Computed values

r2SCAN+rVV10 with independent particles and HSE06's gap, where absorption reaches 1 per μm run on Lu2ZnS4 in Fd-3m (remark: 1.51 eV above the gap) finished: optical absorption edge taken at α = 1 μm⁻¹ = 3.15 eV
r2SCAN with independent particles and HSE06's gap, where absorption reaches 1 per μm run on K2Ag2US4 in C2/m (remark: by direct transitions alone, 0.46 eV above the indirect gap) finished: optical absorption edge taken at α = 1 μm⁻¹ = 2.71 eV
r2SCAN with independent particles and HSE06's gap, where absorption reaches 1 per μm run on TaW4TcS12 in Pmmn (remark: by direct transitions alone, 0.83 eV above the indirect gap) finished: optical absorption edge taken at α = 1 μm⁻¹ = 1.90 eV
r2SCAN+rVV10 with independent particles and G0W0's gap, where absorption reaches 1 per μm run on GaAlSb2 in I-42d (remark: by direct transitions alone, 0.18 eV above the indirect gap) finished: optical absorption edge taken at α = 1 μm⁻¹ = 1.74 eV
r2SCAN+U with independent particles and HSE06's gap, where absorption reaches 1 per μm run on TiVO3 in R-3, gap: HSE06, wavelength: 589, thickness: 500 (remark: by direct transitions alone, 0.26 eV above the indirect gap) finished: optical absorption edge taken at α = 1 μm⁻¹ = 1.91 eV
r2SCAN with independent particles and G0W0's gap, where absorption reaches 1 per μm run on Ca6NbO8 in Cmmm, gap: G0W0, wavelength: 589, thickness: 500 (remark: by direct transitions alone, 1.15 eV above the indirect gap) finished: optical absorption edge taken at α = 1 μm⁻¹ = 3.08 eV
r2SCAN with independent particles and G0W0's gap, where absorption reaches 1 per μm run on AlSbO4 in P-421m (remark: 2.12 eV above the gap) finished: optical absorption edge taken at α = 1 μm⁻¹ = 4.74 eV
r2SCAN+U with independent particles and HSE06's gap, where absorption reaches 1 per μm run on Na2FeRhO4 in P2/m, gap: HSE06, wavelength: 193, thickness: 500 finished: optical absorption edge taken at α = 1 μm⁻¹ = 2.34 eV